{"compound": "Pb1 S3 Sn1", "space_group": "C2/m", "method": "r2SCAN", "E_form [eV atom⁻¹]": -0.5}
{"compound": "B4 In1 N3 P2", "space_group": "Cm", "method": "RPA@r2SCAN", "remark": "doubtful: it includes the strain energy of another functional's geometry", "E_form [eV atom⁻¹]": -0.3}
{"compound": "NiLiZn5", "space_group": "P4/mmm", "method": "HSE06", "remark": "doubtful: it includes the strain energy of another functional's geometry", "E_form [eV atom⁻¹]": -0.1}
{"compound": "Ba6 S2 Se1 Te3", "space_group": "C2", "method": "LDA", "remark": "doubtful: it includes the strain energy of another functional's geometry", "E_form [eV atom⁻¹]": -2.1}
{"compound": "Ga1 Ti1 Zr4", "space_group": "P4/mmm", "method": "rMS-RPBEl", "remark": "doubtful: it includes the strain energy of another functional's geometry", "E_form [eV atom⁻¹]": -0.2}
{"compound": "Ca5 La4 Mg1", "space_group": "P2/m", "method": "PET-MAD-S 1.6 (machine-learned potential)", "E_form [eV atom⁻¹]": 0.0}
{"compound": "In2 Mg2 O5", "space_group": "R3m", "method": "rev-vdW-DF2", "remark": "doubtful: it includes the strain energy of another functional's geometry", "E_form [eV atom⁻¹]": -2.2}
{"compound": "Al1 Ba2 Ga1 Ge2 Zn4", "space_group": "Amm2", "method": "HSE06", "E_form [eV atom⁻¹]": -0.4}
{"compound": "Cu2 Pd1 Zn4", "space_group": "I4/mmm", "method": "BEEF-vdW", "E_form [eV atom⁻¹]": -0.2}
{"compound": "Sr2CaSe3", "space_group": "P-3m1", "method": "HSE06", "E_form [eV atom⁻¹]": -2.2}
{"compound": "Mg2Zn3Al", "space_group": "R-3m", "method": "PET-MAD-S 1.6 (machine-learned potential)", "E_form [eV atom⁻¹]": -0.1}
{"compound": "Au2 Ga1 In1 Te4", "space_group": "I-42m", "method": "WC", "E_form [eV atom⁻¹]": -0.2}
{"compound": "ordered Mg0.5Cd0.5S", "space_group": "Pc", "method": "PBEsol+D3(BJ)", "remark": "doubtful: it includes the strain energy of another functional's geometry", "E_form [eV atom⁻¹]": -1.0}
{"compound": "Be2Ge2P3Bi", "space_group": "C2", "method": "optB86b-vdW", "E_form [eV atom⁻¹]": -0.1}
{"compound": "Ga1 In3 S2 Te4", "space_group": "P1", "method": "r2SCAN", "E_form [eV atom⁻¹]": -0.5}
{"compound": "TiPtCoAl", "space_group": "F-43m", "method": "PET-OMat-S (machine-learned potential)", "remark": "not the ground state", "E_form [eV atom⁻¹]": -0.8}
{"compound": "As4 Ge2 K3 Rb1", "space_group": "Cm", "method": "PET-MAD-S 1.6 (machine-learned potential)", "E_form [eV atom⁻¹]": -0.5}
{"compound": "As1 Co1 Ni1", "space_group": "P-62m", "method": "r2SCAN", "E_form [eV atom⁻¹]": -0.1}
{"compound": "Cd1 Mg1 Se2 Te1 Zn1", "space_group": "Cm", "method": "PET-OMAD-S (machine-learned potential)", "E_form [eV atom⁻¹]": -0.7}
{"compound": "Ag1 F2 H1", "space_group": "P6_3/mmc", "method": "PET-MAD-S 1.6 (machine-learned potential)", "E_form [eV atom⁻¹]": -1.4}
{"compound": "Au1 Mo1 Pt2", "space_group": "P4/mmm", "method": "RPA@PBEsol", "remark": "doubtful: it includes the strain energy of another functional's geometry", "E_form [eV atom⁻¹]": -0.2}
{"compound": "Li4Sn2Se3STe2", "space_group": "P1", "method": "MACE-MPA-0+D3(BJ) (machine-learned potential)", "E_form [eV atom⁻¹]": -0.8}
{"compound": "GeSb3", "space_group": "R-3m", "method": "HSE06", "E_form [eV atom⁻¹]": 0.1}
{"compound": "NiGe", "space_group": "P213", "method": "PBEsol", "E_form [eV atom⁻¹]": -0.2}